First-principles data

SiCl2N(C(CH3)(NCH(CH3)2))(CH(CH3)2)/CoSi(100) (Co/Si-terminated) | optB88-vdW//rev-vdW-DF2 (remark: the same calculation in rev-vdW-DF2 missed its lab check) | formation energy (against CH4(g), NH3(g), SiH4(g), HCl(g) and H2(g)): 1.94 eV
peroxide defect formed by hole self-trapping (charge state +2) in low-density a-InGaZnO4 (5.53 g/cm³), located within a few Å of an O atom contributing to the VBM, whose bonds were originally 1.89 and 1.91 Å to Zn and 2.13 Å to In, εF at the CBM, relative to the defect-free host | r²SCAN (remark: a learned potential made the glass; not checked against measurements, and a related check on crystals missed; one site in one model; the holes would rather be in the valence band) | formation energy (charge +2): 3.31 eV